* H/Si(100)-(2×1) (1 ML, one H per dimer atom), B atom (in B2H5; bonded to 3 H and B, and to Si of the surface) of the adsorbed product of the step Si-H* + B2H6 → Si-B2H5* + H2, surface coverage 0.85 nm⁻²: HSE06 ΔSCF on r2SCAN+rVV10 geometries (remark: not checked against measurements; the product may have lower forms; less sure, as electrons probably drifted into a level that the hole pulls down) ΔBE(B 1s) vs. B bonded to 4 H and B in B$_2$H$_6$(g) -2.14 eV